1. a-InGaZnO₄ at a low density of 5.53 g/cm³, In atom (with a share of the trapped electrons; neighbours O at 2.15, 2.16, 2.21 and 2.23 Å; nearest metal In at 2.89 Å; 2.04 Å from the defect) at an O vacancy (charge 0; the missing O was bonded to 2 In and 1 Ga; nearest metals In at 1.9 Å, In at 2.0 Å, Ga at 2.9 Å, Zn at 3.9 Å and Zn at 4.0 Å): HSE06 ΔSCF on r2SCAN geometries (remark: not checked against measurements; a learned potential made the glass) EB(In 3d) − ⟨EB(In 3d, defect-free film)⟩ -0.34 eV